low-density a-InGaZnO₄ model with ρ = 5.24 g·cm⁻³, O atom (bonded to 1 In and 2 Zn at 1.90 to 2.01 Å), quenched sample no. 6, free of defects / r²SCAN with semicore states (remark: such values missed their lab check; a learned potential made the glass) / NQCC C_Q for ¹⁷O 5.72 MHz